Computed values

Ti3Ni4 [R-3], Si at the Ti position, 1 in 12 / r²SCAN / density of states within about 0.4 eV of the Fermi level 0.742 states/eV per atom
O1-NiO2 [P-3m1], Hf at the Ni position, 1 in 9 / r2SCAN+D3(BJ) / theoretical widest gap near the Fermi level 0.895 eV / theoretical gap between filled and empty levels 0.895 eV
Sc2N [R-3m] / r²SCAN / density of states within about 0.4 eV of the Fermi level 0.740 states/eV per atom
Pd2AgSb [Fm-3m], (110) surface, 4.6 Å film / PBEsol / theoretical band gap 0.00 eV
Mg5Pd4Ni [P4/mmm], (101) face, 11.8 Å film / HISS / theoretical band gap 0.00 eV
SrH2S2 [P-3m1], 2D sheet, 1 layer / HSE06+D3 / cleavage energy 0.20 J/m²
MgAgSn [I4/mmm] / r2SCAN+SOC (remark: doubtful) / density of states within about 0.2 eV of the Fermi level 0.364 states/eV per atom
WAs [Pnma] / r²SCAN / density of states within about 0.4 eV of the Fermi level 0.484 states/eV per atom
LaLu3Co2Sn5 [Cm] / HSEsol / volume 22.3 Å³ per atom
MgCd2Zn3S6 [P3m1], neutral antisite Mg on the Zn sublattice (site 2 of 3), 48-atom cell / r²SCAN / theoretical widest gap near the Fermi level 2.006 eV / theoretical gap between filled and empty levels 2.006 eV
TaV5Rh2 [P-4m2], Mo at the Ta position, 1 in 4 / LDA / density of states within about 0.4 eV of the Fermi level 1.037 states/eV per atom
In3GeO6 [Cmc21], neutral antisite Ge on the In sublattice (5-fold site), 40-atom cell / BEEF-vdW / density of states within about 0.4 eV of the Fermi level 0.087 states/eV per atom
ZrCoSi [Pnma], (100) surface, 12.8 Å film / HSE06 / theoretical band gap 0.00 eV
FePd3 [I4/mmm], (100) face, 5.8 Å film / PBEsol+DMFT / theoretical band gap 0.00 eV [experiment: bulk FePd3 (Pm-3m): band gap 0 eV (a metal, no gap)]
Y2HfGa2, (100) film, about 14 Å thick (on the ordered crystal's own axes), with In for the outermost Ga / HSE06 / work function 3.55 eV
Nb3Ti3Ge2Si [P-62m] / LDA (remark: doubtful: it includes the strain energy of another functional's geometry) / energy of formation -0.65 eV per atom